DFT results

With vdW-DF2, we obtain for the (110) surface plane of VMnFeAl (F-43m) (film thickness 4.0 Å) (remark: doubtful) a net moment of 0.65 μB/atom.